First-principles data

crystal	space group	system	functional	result
TmCoC	P4₂/mmc	-	r²SCAN	C11 362 GPa; C12 46.0 GPa; C13 73.2 GPa; C33 217 GPa; C44 53.4 GPa; C66 40.2 GPa
LaNiRhGaSb	P4/nmm	-	r²SCAN	shear modulus μ 51.0 GPa; E 134 GPa; ν 0.31; D_calc 8.48 g/cm³; modulus of hydrostatic compression 118 GPa; universal anisotropy index A^U 0.35
Rb₄GaCl₅	I4	-	r²SCAN+rVV10	first-neighbor distance r(Ga–Cl) 2.49 angstrom; first-neighbor distance r(Rb–Cl) 3.23 angstrom
Na₃Ba₂PaS₆	C2/m	-	r²SCAN+rVV10	average volume per atom 26.6 Å^3/atom
C₆H₆AgBF₄N₄	Pc	-	r²SCAN+rVV10	heat of formation -0.70 eV per atom
C₁₂H₈N₆O₂S₂	P1̄	-	r²SCAN+rVV10	number of 2p electrons per nitrogen atom in filled states 3.3; centre of gravity of the occupied N 2p states with respect to the top of the valence band -5.35 eV; number of 3p electrons per sulfur atom in filled states 3.1; centre of gravity of the occupied S 3p states with respect to the top of the valence band -5.05 eV
C₆H₂₂Cl₄N₂Sn	P1̄	Sn-119 Mossbauer data	r²SCAN+rVV10	isomer shift at Sn nuclei (CaSnO₃ or SnO₂ standard) 1.62 mm/s; Sn Mössbauer ΔEQ 4.55 mm/s; EFG tensor eigenvalue Vzz for Sn -54.8 ×10²¹ V/m²; EFG asymmetry parameter η at the Sn site 0.03
Ca₃Tl	Fm3̄m	-	r²SCAN	average volume per atom 32.6 Å^3/atom
PHS₂	Pna2₁	-	r²SCAN+rVV10	heat of formation -0.17 eV per atom
Hg2Ru2O7	Fd-3m	-	r²SCAN	formation energy relative to the convex hull 0.0 meV/atom; energy of cohesion 3.90 eV per atom; D_calc 8.89 g/cm³; formation energy with SOC -0.856 eV per atom
Sm8CoGa3	P63mc	-	r²SCAN	C11 82.1 GPa; C12 48.8 GPa; C13 38.9 GPa; C33 57.4 GPa; C44 37.0 GPa
Sc₂CuZn₃	Pmm2	-	r²SCAN	EFG tensor eigenvalue Vzz for Cu 6.83 ×10²¹ V/m²; EFG asymmetry parameter η at the Cu site 0.01; Cu quadrupolar coupling constant CQ (absolute value) 36.3 MHz; highest Cu NQR frequency 18.2 MHz